1. free-standing Hf₀.₅Zr₀.₅O₂ slab (parent phase: polar orthorhombic Pca21, orientation: (011), cation layers: 8), polar axis c, Hf and Zr in alternate planes, at -1.5% biaxial strain, with 1 × (OH⁻ added on the positive face and H⁺ added on the negative face) per 36 Å² cell: r²SCAN+rVV10 (remark: not checked against measurements) Δd_7,8/d_bulk (cation layers counted from the positive-polarization face) -8.2 %
2. Si₃N₄ (amorphous, surface NH₂: 4.3 nm⁻², surface NH: 4.3 nm⁻²), etch step (*N)3Si(NH2) + HF(g) → (*N)2SiF(NH2) + *NH (HF breaking the Si-N back bond, with a neighbouring group of the surface as the proton's relay), at the Si that starts bonded to N at 1.73, N at 1.73, N at 1.79 and N at 1.79 Å, whose 1.79 Å bond breaks, 1.16 nm² cell: transition-state theory on rev-vdW-DF2//r²SCAN+rVV10 (remark: r2SCAN+rVV10 missed its lab check on barriers; a higher saddle may lie on the way; its edge-sharing tetrahedra may be unusually reactive; one patch of a glass that a learned potential made; one site of one small amorphous model; the surface is metastable, as it has a lower form) log₁₀[r(1 Torr, 250 °C)/s⁻¹] for reaction from the gas phase (r per free site) -2.8, log₁₀[r(1 Torr, 600 °C)/s⁻¹] for reaction from the gas phase (r per free site) -1.1, log₁₀ of the surface reaction rate constant k (s⁻¹) from the adsorbed state at 25 °C -11.9, log₁₀ of the surface reaction rate constant k (s⁻¹) from the adsorbed state at 250 °C -1.8, log₁₀ of the surface reaction rate constant k (s⁻¹) from the adsorbed state at 600 °C 3.5